First-principles data

- Ge-O bond breaking by HF(aq) plus H3O⁺(aq) in SiGe modeled as a GeH(SiH3)2-OH cluster, associative reaction path, 1 M etchant as a preformed complex, 3 added explicit waters: ωB97M-V/SMD//B3LYP-D4 (remark: this method missed its lab check; no saddle was found, so a constrained structure stands in for it) ΔG‡(TS2) with respect to the separated reactants for Ge–O bond scission at 25 °C 11.1 kJ mol⁻¹
- GaAl7N8 (space group Cm), Pd on Ga's site, an ordered alloy: DFT (r2SCAN) QTAIM charge of the Pd atom with the defect in the +2 charge state 0.98 e, QTAIM charge of the Pd atom with the defect in the +1 charge state 0.86 e, QTAIM charge of the Pd atom with the defect in the 0 charge state 0.74 e, QTAIM charge of the Pd atom with the defect in the -1 charge state 0.54 e, QTAIM charge of the Pd atom with the defect in the -2 charge state 0.16 e, QTAIM charge of the Pd atom with the defect in the -3 charge state -0.29 e
- one Al adatom at the triangular-microfaceted B step of the Hf(0001) surface: transition-state theory on r2SCAN+rVV10 with PBEsol's prefactor (remark: this method missed its lab check on barriers; the slab's magnetism may be an artefact; the prefactor is assumed, and may be tenfold off) per-path rate constant for interlayer exchange down the step at 25 °C 1.3e+09 s⁻¹, per-path rate constant for interlayer exchange down the step at 100 °C 6.9e+09 s⁻¹, per-path rate constant for interlayer exchange down the step at 250 °C 4.6e+10 s⁻¹, per-path rate constant for interlayer exchange down the step at 400 °C 1.3e+11 s⁻¹
- a-GaZnO (Ga:Zn = 2:1), O atom (bonded to 3 Zn; 3.56 Å from the defect) at interstitial H (charge +1; as a hydroxyl; nearest metals Ga at 2.4 Å, Zn at 2.4 Å, Ga at 2.6 Å, Ga at 3.1 Å and Ga at 3.3 Å): DFT (r2SCAN) (remark: such values missed their lab check; a learned potential made the glass) ¹⁷O quadrupolar coupling constant C_Q 4.33 MHz, electric-field-gradient (EFG) asymmetry η 0.35
- C on N's site with added H near the interface of pseudomorphic Al0.25Ga0.75N on GaN(0001), 4.2 Å into the GaN from its (0001) gallium-face interface with Al0.25Ga0.75N (interface 1): HISS (remark: one site in one model; shallow levels aren't counted) q (E_VBM ≤ E_F ≤ E_CBM, GaN) 0.00 e
- gaseous MoCp2(OMe), name: bis(cyclopentadienyl)(methoxo)molybdenum: G0W0@ωB97X-D3(BJ)//ωB97X-D3(BJ) (remark: not checked against measurements) BE of occupied level 25 (levels counted from the highest, degeneracies grouped) 26.9 eV, BE of occupied level 26 (levels counted from the highest, degeneracies grouped) 28.7 eV
- a-InGaO (In:Ga = 1:1), O atom (bonded to 3 In; 3.53 Å from the defect) at an O vacancy holding one H (charge -1; as H on metal; the missing O was bonded to 3 In and 1 Ga; nearest metals Ga at 1.5 Å, In at 2.4 Å, In at 2.4 Å, In at 2.5 Å and Ga at 3.6 Å): HSE06 on r2SCAN geometries (remark: such values missed their lab check; a learned potential made the glass; it may ionize in a larger cell; metals trap two of the electrons, and in HSE06 such forms are almost never as stable as charge +1) ¹⁷O quadrupolar coupling constant C_Q 3.52 MHz
- bare (110) surface of RuAl, ordered monolayer of the carboxylic acid C19H38O2 (R-COOH → RCOO* + ½ H2, R = octadecyl), packing density 3.99 molecules/nm², 1 per supercell: BEEF-vdW on rev-vdW-DF2 geometries (remark: not checked against measurements; r2SCAN+rVV10's magnetism here may be an artefact) energy change per molecule on reaction of the gas with the uncoated surface (negative if energy is released) -2.33 eV, work function of the unfunctionalized surface 4.90 eV
- NbP (space group I4_1md), NbAs structure, sheared on the (001) plane in the [110] direction, all other stresses zero: DFT (r2SCAN) energy increase ΔE relative to the unsheared crystal at 1.4% shear strain 1.1 meV per atom, energy increase ΔE relative to the unsheared crystal at 3.5% shear strain 6.8 meV per atom, energy increase ΔE relative to the unsheared crystal at 7% shear strain 27.1 meV per atom, energy increase ΔE relative to the unsheared crystal at 10.5% shear strain 60.5 meV per atom, energy increase ΔE relative to the unsheared crystal at 14% shear strain 105.3 meV per atom, energy increase ΔE relative to the unsheared crystal at 17.5% shear strain 158.9 meV per atom
- a-InZnO (In:Zn = 5:1), In atom (bonded to 6 O at 2.13 to 2.29 Å), melt-quench model no. 5, without defects: HSE06 on r2SCAN geometries (remark: such values missed their lab check, which had only other elements; a learned potential made the glass) quadrupole coupling constant C_Q of ¹¹⁵In 133 MHz
- ScAl3 (space group Pm-3m), L12 structure, tension along [100] at a constant pressure of 4 GPa, other stresses relaxed, stress and strain taken relative to the hydrostatic state: RPBE (remark: past the first instability in r2SCAN) Cauchy stress at 15% tensile strain 15.7 GPa, Cauchy stress at 17.5% tensile strain 16.7 GPa, Cauchy stress at 20% tensile strain 17.8 GPa, Cauchy stress at 22.5% tensile strain 18.7 GPa, Cauchy stress at 25% tensile strain 19.4 GPa, Cauchy stress at 27.5% tensile strain 19.8 GPa
- an adlayer of NO on Al-terminated NiAl(100), 1.0 nm² cell: optB88-vdW//rev-vdW-DF2 (remark: not checked against measurements; at best metastable in rev-vdW-DF2; lies above a mixture of thinner and denser layers in rev-vdW-DF2) integral adsorption energy per adsorbate at 10.0 nm⁻² (negative if bound) -3.52 eV
- amorphous-phase ZnSnO3, reaction Sn-O + NH3 → Sn-NH2 + H-O of one molecule with one Sn-O bond, one representative bond of length 2.03 Å between the attacked Sn (bound to 6 O) and the departing O (bound to 1 Zn and 2 Sn, at 106° and 128° to the bond): PBE0-D3(BJ) on r2SCAN+rVV10 geometries (remark: barely checked against measurements; a learned potential made the glass; other bonds change too; probably about 0.2 eV too low, to judge by coupled cluster on molecules; the search is unsure in glasses with a metal; includes the molecule's move from another atom, where it may react more easily; a higher saddle may lie on the way) barrier height from the molecule's lowest-energy configuration adjacent to the bond 1.32 eV
- ZnGaInO4 (space group P2/m), substitutional N impurity at the O site neighboring a substitutional Mg impurity at the Zn site (N_O–Mg_Zn), cation-ordered structure, O site coordinated by 2 Ga + 2 Zn (mean distance 2.03 Å), total magnetic moment 1 μB for q = 0 and 0 μB for q = -1: HISS + one-dimensional multiphonon theory with HSE06 coupling (remark: the pair isn't bound at some charges; other routes probably dominate; depends on where the coupling is taken; such values missed their lab check badly, and real capture can be far faster) direct multiphonon hole capture cross-section at 300 K, charge state -1 1.1e-17 cm²
- gas-phase dissociation LaCl2(NHtBu) → LaCl(NHtBu) + Cl: B2GP-PLYP-D3(BJ)//ωB97X-D3(BJ) (remark: not checked against measurements) energy required to break the bond at T = 0 K 5.33 eV
- orthorhombic Hf0.5Zr0.5O2 (Pbcn, nonpolar) doped with 3.12 cation% La and 1.56 anion% F, zero stress, one Zr16Hf15LaO63F special quasirandom structure (SQS): DFT (r2SCAN) (remark: not checked against measurements) shortest pseudocubic lattice parameter 4.977 angstrom, b_pc (a_pc ≤ b_pc ≤ c_pc) 5.241 angstrom, longest pseudocubic lattice parameter 5.741 angstrom
- Si dangling bond (backed by two Si and one Ge) with added Cl near the interface of SiO2 on Si0.5Ge0.5(001) strained to Si, located in Si0.5Ge0.5, interface 2 at a distance of 0.8 Å: hybrid DFT (HSE06) (remark: one site in one model) net spin magnetic moment in charge state 0 0.00 Bohr magnetons, minimum bond length at the Cl atom (Cl–Si bond), charge state 0 2.057 angstrom, IAO partial charge on Cl (charge state 0) -0.24 e
- amorphous Zn2SiO4, reaction Si-O + H2 → Si-H + H-O of one molecule with one Si-O bond, at one 1.6 Å bond picked as typical, with the attacked Si bonded to 4 O, and the leaving O to 1 Si and 2 Zn at angles of 96° and 149° to the bond: transition-state theory on r2SCAN+rVV10 (remark: not checked against measurements; a learned potential made the glass; other bonds change too; may be several orders of magnitude too high; the search is unsure in glasses with a metal; reducing the cations instead may be far more favourable; the attacked bond doesn't fully break; no tunnelling or back reaction) log10(k/s⁻¹) at 25 °C, with the molecule already next to the bond -15.3, decadic logarithm of the rate in s⁻¹, normalised per bond, with the dissolved molecules in equilibrium with 1 bar of gas at 25 °C -23.8
- ZrBaO3 (space group Pm-3m), brittle cleavage parallel to the (110) crystallographic plane, cubic perovskite phase, stepped separation surface modelled in a 5.95 Å × 8.41 Å cell: r2SCAN+rVV10 on r2SCAN geometries (remark: not checked against measurements) relaxed work of separation W_sep for the lowest-energy structure found with r2SCAN (both surfaces combined) 3.09 J/m^2
- α-quartz SiO2 (space group P3221), S on O's site next to Sn on Si's site, net spin 1 μB at charge +1 and 0 μB at charge 0: HISS generalized coordinate change ΔQ, charge states +1/0 4.56 amu^½ Å, maximum atomic displacement between charge states +1 and 0 0.32 angstrom
- rutile SnO2(110) bearing terminal and bridging OH at 4.7 and 4.7 nm⁻² respectively, Ga atom (in CH3Ga; bonded to C, and to 4 O of the surface) of the adsorbed product of the step O-H* + O-GaMe2* → (O)2GaMe* + CH4 (earlier: GaMe3 binds at O-H and loses Me as CH4), adsorbate coverage of 0.78 per nm²: r2SCAN ΔSCF on r2SCAN+rVV10 geometries (remark: not checked against measurements; the product may have lower forms) Ga 2p3/2 core-level shift with respect to Ga bound to 3 C in gaseous Ga(CH3)3 -0.04 eV, initial-state part of the Ga 2p3/2 shift relative to Ga bonded to 3 C in gaseous GaMe3 0.84 eV, screening part of the Ga 2p3/2 shift with respect to Ga bonded to 3 C in gaseous trimethylgallium -0.88 eV
- monoclinic Ga2O3, Ga vacancy neighboring a substitutional Hf impurity at the Ga site (V_Ga–Hf_Ga), first Ga site 4-coordinate by O, mean 1.84 Å, second Ga site 4-coordinate by O, mean 1.84 Å, spin-only moments 1 μB (charge -1) and 0 μB (charge -2), charge -1 in a higher-lying local minimum: HISS (remark: it has rearranged away from the named sites; one charge is never the lowest (negative U); such values missed their lab check) luminescence band width at 0 K for capture of an electron by the defect with charge -1 0.61 eV
- H-decorated V_O near the interface between HfO2 and GaN(0001), 0.8 Å into amorphous HfO2 from interface 1 (Ga face, (0001), of GaN): DFT (r2SCAN) (remark: one site in one model; includes a wider rearrangement of the stack; not checked against measurements) detachment energy of hydrogen as a free atom, with the charge state staying at +1 3.62 eV, detachment energy of hydrogen as a free atom, with the charge state staying at 0 1.32 eV, detachment energy of hydrogen as a free atom, with the charge state staying at -1 2.81 eV, energy cost of removing the bound H as a free atom with E_F at the conduction band edge of GaN 2.73 eV
- zinc-blende BP (space group F-43m), Sb on B's site, charge +1, 1 unpaired electron: HSE06 (partly with r2SCAN force constants) + T-matrix (remark: not checked against measurements; leaves out scattering by the defect's spin or reorientation; from a small supercell, whose images affect the defect strongly) first (lowest) phonon-scattering resonance frequency, from phase shifts, whether sharp or broad 2.9 THz
- the aqueous cleavage of the Si-O bond of SiF3-OSiH3 (a cluster model of SiO2) by water (helped by H2PO4⁻), 3 further explicit waters, etchant at 1 mol/L, associative path: PBE0-D3(BJ)/SMD//B3LYP-D4 (remark: this method missed its lab check; the change with temperature is unreliable; another of the molecules may react from a side branch more easily) log10 of the reaction rate per bond in 1/s from the Eyring equation at 80 °C with 1 M etchant 6.3
- (001)-oriented polar orthorhombic HfO2 (space group Pca2_1) between short-circuited titanium-terminated TiN(111) electrodes, 8 cation planes thick, rock-salt TiN strained to fit the film, abrupt single-domain model, polarization counted from cubic fluorite, with 1/2 O removed and 1/2 F added for each outermost cation at its top interface, polarized toward the top interface, planes counted from the interface that the polarization points away from: r2SCAN+rVV10 (remark: not checked against measurements) average cation Bader charge in cation layer 7 2.63 e, average cation Bader charge in cation layer 8 1.68 e
- amorphous-phase TiSi2O6, one CO2 molecule, at one cell's bottleneck, in a ring of 3 Ti, 3 Si and 6 O atoms, centred 2.28 Å from the nearest atom of the undisturbed glass, closest contact O to O 2.58 Å: transition-state theory on r2SCAN+rVV10 (remark: not checked against measurements; a learned potential made the glass; for the intact gas, which may also react with the glass; uncertain by an order of magnitude or more; a real film may be far more permeable) decadic logarithm of the gas permeability coefficient in mol·m⁻¹·s⁻¹·Pa⁻¹ for that cell at infinite dilution and 200 °C -24.5, decadic logarithm of the gas permeability coefficient in mol·m⁻¹·s⁻¹·Pa⁻¹ for that cell at infinite dilution and 400 °C -21.9, decadic logarithm of the gas permeability coefficient in mol·m⁻¹·s⁻¹·Pa⁻¹ for that cell at infinite dilution and 900 °C -19.2
- AlN, substitutional Si impurity at the Al site neighboring a substitutional O impurity at the N site (Si_Al–O_N), charge +1, spin 1/2, about Cs symmetry, nucleus: N with 1 Si at 1.78 Å and 3 Al at 1.91 to 1.95 Å, 1.78 Å from the atom with the most spin: hybrid DFT (HSE06) (remark: this charge is never the stable one) smallest-magnitude principal value of the ¹⁴N hyperfine tensor 25.0 MHz, ¹⁴N HFC principal value A_ii (second largest in magnitude) 25.5 MHz, A(¹⁴N) principal value (largest in magnitude) 36.3 MHz, core-polarization contribution to the ¹⁴N isotropic hyperfine coupling constant -2.99 MHz
- Ru(0001), with a quarter layer of O in hcp hollows (2×2), band of the antisymmetric Pt-C stretch of CH3 bonded to Pt (mixed with the skeletal bend at CH bonded to two C and Pt; 3 modes per cell) at the reacting site after the step Pt(MeCp)Me3 → C9H15Pt* + H* (Pt(MeCp)Me3 dissociates at a C-H bond of the ring's methyl), 1.0 nm² cell: rev-vdW-DF2 (remark: such values missed their lab check in r2SCAN+rVV10; the product may have lower forms) intensity-weighted centroid of the harmonic frequencies 525 cm-1
- monoclinic HfO2, substitutional La impurity at the Hf site neighboring a substitutional C impurity at the O site (La_Hf–C_O), O site surrounded by 3 Hf atoms averaging 2.08 Å away, m_tot(q = +1) = 2 μB, m_tot(q = 0) = 1 μB, q = 0 not in its ground-state configuration: DFT (r2SCAN) (remark: it has rearranged away from the named sites; one charge is never the lowest (negative U); this method missed its lab check) ε(+1/0) − E_v 2.31 eV, E_c − ε(+1/0) 2.28 eV
- InP, substitutional F impurity at the P site (F_P), charge state +2, F relaxed off-center: HSE06 (partly with r2SCAN force constants) + T-matrix (remark: not checked against measurements; the defect's scattering is probably a little low; a charged defect's resonance can depend on the cell's size; rough, as a distortion around the defect is nearly unstable) first (lowest) phonon-scattering resonance frequency, from phase shifts, whether sharp or broad 1.4 THz
- Sc-doped InGaZnO4 (R3m, 11.1% of Zn sites substituted, 1.4×10²¹ cm⁻³), crystal with separate Ga and Zn layers, neutral dopants in a periodic supercell, undoped r2SCAN lattice parameters, without SOC: HSE06 on r2SCAN geometries (remark: not checked against measurements) number of delocalised electrons contributed per dopant 1, theoretical band gap E_g of the undoped host 2.995 eV